DFT results

Crystal & Symmetry & Theory & Remark & ΔH_mix relative to Ge3Si3N8 (Pm) and Ge3Sn3N8 (Pm) [meV per atom] \\
\hline
Ge3SnSi2N8 & Pm & PBE & doubtful: it includes the strain energy of another functional's geometry & 42.86 \\